1. alpha-quartz SiO2 (P3221), P on Si's site, net spin 1 μB at charge 0 and 0 μB at charge -1, in a metastable form at charge 0: DFT (r2SCAN) (remark: one charge is never the lowest (negative U); such values missed their lab check) relaxation energy (charge 0, from the geometry of charge -1) 3.19 eV, relaxation energy (charge -1, from the geometry of charge 0) 2.33 eV
2. beta-Si3N4 (P63/m), Sb on N's site, on the N site with 3 Si neighbours at a mean 1.74 Å, net spin 0 μB at charge +4 and 1 μB at charge +3: HISS (remark: it has rearranged away from the named sites; an unsure charge correction; such values missed their lab check) relaxation energy (charge +4, from the geometry of charge +3) 0.95 eV, Huang Rhys factor (charge +4, from the geometry of charge +3) 25, effective phonon energy (charge +4, along the +4/+3 configuration coordinate) 31 meV, relaxation energy (charge +3, from the geometry of charge +4) 0.99 eV, Huang Rhys factor (charge +3, from the geometry of charge +4) 25, effective phonon energy (charge +3, along the +4/+3 configuration coordinate) 33 meV
3. polar orthorhombic HfO2 (Pca21, orthorhombic), O-site vacancy, oxygen site having 4 hafnium neighbours, mean distance 2.18 Å, excess of spin-up over spin-down worth 1 μB at charge +1 and 0 μB at charge 0, charge +1 relaxed to a metastable form: DFT (r2SCAN) (remark: such values missed their lab check) relaxation energy (charge +1, from the geometry of charge 0) 0.97 eV, Huang Rhys factor (charge +1, from the geometry of charge 0) 32, effective phonon energy (charge +1, along the +1/0 configuration coordinate) 24 meV, relaxation energy (charge 0, from the geometry of charge +1) 0.94 eV, Huang Rhys factor (charge 0, from the geometry of charge +1) 30, effective phonon energy (charge 0, along the +1/0 configuration coordinate) 24 meV
4. monoclinic ZnGaInO4 (P2/m, monoclinic), vacancy-Sn pair (V_O–Sn_Ga), cations ordered, O site, first shell of 1 Ga + 3 In with mean distance 2.15 Å, m_tot = 0 μB at q = +3 and 1 μB at q = +2, metastable (not lowest-energy) state at q = +2: DFT (r2SCAN) (remark: one charge is never the lowest (negative U); the pair isn't bound at some charges; from an extrapolated curve; such values missed their lab check) relaxation energy (charge +2, from the geometry of charge +3) 1.12 eV
5. 4H-SiC (P63mc, hexagonal), B at an interstitial site, M_tot = 0 μ_B at q = +3, M_tot = 1 μ_B at q = +2, metastable state at q = +2: HISS (remark: from an extrapolated curve; such values missed their lab check) relaxation energy (charge +2, from the geometry of charge +3) 1.65 eV
6. alpha-GaN, Ti at an interstitial site, net spin moment: 0 μB for charge +4, 1 μB for charge +3: hybrid DFT (HSE06) (remark: an unsure charge correction; such values missed their lab check) relaxation energy (charge +4, from the geometry of charge +3) 0.67 eV, Huang Rhys factor (charge +4, from the geometry of charge +3) 16, effective phonon energy (charge +4, along the +4/+3 configuration coordinate) 37 meV, relaxation energy (charge +3, from the geometry of charge +4) 0.76 eV, Huang Rhys factor (charge +3, from the geometry of charge +4) 18, effective phonon energy (charge +3, along the +4/+3 configuration coordinate) 37 meV
7. diamond cubic Si (Fd-3m, cubic), Si vacancy, net spin moment: 0 μB for charge 0, 1 μB for charge -1: DFT (r2SCAN) (remark: the spin is unsure; such values missed their lab check) relaxation energy (charge 0, from the geometry of charge -1) 0.13 eV, Huang Rhys factor (charge 0, from the geometry of charge -1) 9.8, effective phonon energy (charge 0, along the 0/-1 configuration coordinate) 13 meV, relaxation energy (charge -1, from the geometry of charge 0) 0.12 eV, Huang Rhys factor (charge -1, from the geometry of charge 0) 8.0, effective phonon energy (charge -1, along the 0/-1 configuration coordinate) 15 meV
8. monoclinic ZrO2 (P21/c), W on Zr's site, net spin 0 μB at charge +2 and 1 μB at charge +1: hybrid DFT (HSE06) (remark: such values missed their lab check) relaxation energy (charge +2, from the geometry of charge +1) 0.89 eV, Huang Rhys factor (charge +2, from the geometry of charge +1) 15, effective phonon energy (charge +2, along the +2/+1 configuration coordinate) 53 meV, relaxation energy (charge +1, from the geometry of charge +2) 0.93 eV, Huang Rhys factor (charge +1, from the geometry of charge +2) 16, effective phonon energy (charge +1, along the +2/+1 configuration coordinate) 52 meV
9. C (Fd-3m), Be on C's site, net spin 3 μB at charge +1 and 2 μB at charge 0: DFT (r2SCAN) (remark: the spin is unsure; one charge would lose its carrier to a band; such values missed their lab check) relaxation energy (charge 0, from the geometry of charge +1) 0.13 eV
10. monoclinic Ga2O3, Ag-on-Ga substitution, at the Ga site with 6 O neighbors (average distance 2.00 Å), spin moment 1 μB in the +1 charge state and 2 μB in the 0 charge state: DD-r2SCAN (remark: such values missed their lab check) relaxation energy (charge +1, from the geometry of charge 0) 0.94 eV, Huang Rhys factor (charge +1, from the geometry of charge 0) 19, effective phonon energy (charge +1, along the +1/0 configuration coordinate) 43 meV, relaxation energy (charge 0, from the geometry of charge +1) 1.11 eV, Huang Rhys factor (charge 0, from the geometry of charge +1) 23, effective phonon energy (charge 0, along the +1/0 configuration coordinate) 42 meV
11. alpha-Al2O3, P-on-Al substitution, net spin moment: 0 μB for charge 0, 1 μB for charge -1: HISS (remark: such values missed their lab check) relaxation energy (charge 0, from the geometry of charge -1) 2.69 eV, Huang Rhys factor (charge 0, from the geometry of charge -1) 46, effective phonon energy (charge 0, along the 0/-1 configuration coordinate) 54 meV, effective phonon energy (charge -1, along the 0/-1 configuration coordinate) 46 meV, emission width at 0 K (hole capture at charge -1) 0.60 eV
12. orthorhombic Si2N2O (Cmc21, orthorhombic), N-site vacancy, net spin moment: 1 μB for charge 0, 0 μB for charge -1: hybrid DFT (HSE06) (remark: the same atoms are lower as another defect; such values missed their lab check) relaxation energy (charge 0, from the geometry of charge -1) 1.21 eV, Huang Rhys factor (charge 0, from the geometry of charge -1) 24, effective phonon energy (charge 0, along the 0/-1 configuration coordinate) 44 meV, relaxation energy (charge -1, from the geometry of charge 0) 1.29 eV, Huang Rhys factor (charge -1, from the geometry of charge 0) 23, effective phonon energy (charge -1, along the 0/-1 configuration coordinate) 51 meV